At the PBEsol on HSE06 geometries level, Pt on Si's site next to S on Si's site in diamond cubic Si (Fd-3m) (charge 0, spin 1, about C3v symmetry, nucleus: Pt with 3 Si at 2.32 to 2.33 Å and 1 S at 2.42 Å, part of the defect and with the most spin) (remark: transition-metal guests' couplings missed their lab check; the ground state is unsure; a mean over unlike nuclei or directions; not a gapped ground state in this method; sensitive to the k-mesh; rough, as it's sensitive to the k-mesh; the orbital term is left out, and may be large) shows an axial ¹⁹⁵Pt hyperfine coupling b (A∥ = a + 2b) of -62.8 MHz.